First-principles data

## tetragonal CoFeAlSe$_{4}$ [P4$_{1}$22, tetragonal]
HSE results
computed E$_{gap}$: 1.78 eV

## tetragonal TlBa$_{2}$YF$_{8}$ [I$\bar{4}$m2, tetragonal]
r²SCAN results
CBM effective mass: 1.40 m0

## SrCa(SO4)2 [P-3m1]
r2SCAN with spin–orbit coupling results
electronic band gap at the r2SCAN+SOC level: 5.95 eV

## Sc4SeS4 [C2/m]
r²SCAN results
imaginary part of the dielectric constant due to interband transitions at 3 eV: 2.7
imaginary part of the dielectric constant due to interband transitions at 5 eV: 6.9

## Hf3Fe2Zn [P4/mmm]
r²SCAN results
cell volume per atom: 16.4 A^3/atom

## orthorhombic Sc$_{5}$In [Cmmm, orthorhombic]
r²SCAN results
average Bader volume of Sc: 19.5 Å^3
average Bader volume of In: 40.6 Å^3

## tetragonal CaCdUF$_{8}$ [I$\bar{4}$m2, tetragonal]
HSE results
max abs(m) in U atomic spheres: 1.72 μ_B

## monoclinic Na$_{5}$GaGe$_{2}$ [P2$_{1}$/m, monoclinic]
r²SCAN results
CBM effective mass: 0.16 m0

## UCl3F [C2/m, no. 12]
r2SCAN+rVV10 results
number of 2p electrons per fluorine atom in filled states: 5.4
occupied F 2p band centre relative to the VBM: -5.60 eV

## trigonal TlAgZrF$_{6}$ [P312, trigonal]
r²SCAN results
number of 4d electrons per zirconium atom in filled states: 1.5
occupied Zr 4d band centre relative to the VBM: -4.69 eV
number of 2p electrons per fluorine atom in filled states: 5.6
occupied F 2p band centre relative to the VBM: -3.67 eV

## C26H32Cl2MnN4O2 [P-1]
r2SCAN+rVV10 results
hole mass m$_{h}$ at 6° off the b-axis: 1.6 m0
valence-band hole effective mass at an angle of 4° to a: 20 m0

## hexagonal BaAuIn [P$\bar{6}$m2, hexagonal]
r²SCAN results
mean atoms-in-molecules (AIM) charge on Ba: 1.28 e
mean atoms-in-molecules (AIM) charge on Au: -1.12 e
mean atoms-in-molecules (AIM) charge on In: -0.16 e